Simulation summary

L21 TiFe₂Al
functional: DFT-PBEsol
net magnetic moment: 0.23 μB per atom
observed: TiFe2Al (phase not stated): saturation moment per atom 0.0275 μB (4.2 K)

SrFeBi2O6 in R3, spins parallel
functional: MS-B86bl
largest spin moment on one atom: 3.984 μB

Fe₆Cu₃PdIr₂ in P4/mmm, #123
functional: BLYP
remark: doubtful: it includes the strain energy of another functional's geometry
formation energy: 0.13 eV per atom

Ca₂Cd₃Cu₂ in C2/m, #12, +0.8% equibiaxial strain in (001)
functional: DFT-r2SCAN
density of states within about 0.2 eV of the Fermi level: 0.443 states/eV per atom
energy relative to the unstrained cell: 0.615 meV/atom
mean in-plane stress, positive in tension: 0.566 GPa

ScIn2S4 in Imma
functional: TM
calculated band gap: 0.00 eV

SnGe4SSe4 in R3m
functional: MACE-MPA-0 (machine-learned potential)
remark: doubtful: it includes the strain energy of another functional's geometry
formation energy: -0.25 eV per atom

InAl₂AsSb₂ in Cm, #8
functional: DFT-r2SCAN
density: 4.675 g/cm³
mean distance to the nearest neighbour: 2.575 Å
lattice constant a: 14.38 Å
lattice constant b: 4.327 Å
lattice constant c: 6.137 Å
β of the conventional cell: 115.0 °

NaLi5Se6 in R32
functional: DFT-r2SCAN
density of states within about 0.4 eV of the Fermi level: 0.319 states/eV per atom